{"formula": "hexagonal AuCoS2", "sg": "P6_3/mmc, no. 194", "xc": "r2SCAN+rVV10", "m_e* [m_e]": 0.54}
{"formula": "KSrBr3", "sg": "Cmcm", "xc": "r²SCAN", "m_e* [m_e]": 0.37}
{"formula": "CaAl2Te4", "sg": "I422", "xc": "LDA", "m_e* [m_e]": 0.28}
{"formula": "Na4LiI5", "sg": "Immm", "xc": "GGA-PBEsol", "m_e* [m_e]": 0.26}
{"formula": "orthorhombic YTaN2O", "sg": "Pmc2_1, no. 26", "xc": "r²SCAN", "remark": "doubtful", "m_e* [m_e]": 1.04}
{"formula": "Sr2Te3Se3", "sg": "Cm", "xc": "r2SCAN+rVV10", "m_e* [m_e]": 0.55}
{"formula": "Cd2In2O5", "sg": "R3m", "xc": "HSE06", "m_e* [m_e]": 0.20}
{"formula": "monoclinic In2SSe2", "sg": "C2/m, no. 12", "xc": "LDA", "m_e* [m_e]": 0.12}
{"formula": "monoclinic Mg2ZrO4", "sg": "C2/m, no. 12", "xc": "r²SCAN", "m_e* [m_e]": 0.83}
{"formula": "orthorhombic In2Al3P4As", "sg": "Imm2, no. 44", "xc": "LMBJ", "remark": "doubtful", "m_e* [m_e]": 0.39}
{"formula": "As2OS2", "sg": "P1", "case": "sheet, 1 layer", "xc": "r2SCAN+D3(BJ)", "m_e* [m_e]": 0.73}
{"formula": "SrC2", "sg": "C2/m", "xc": "r²SCAN", "m_e* [m_e]": 0.53}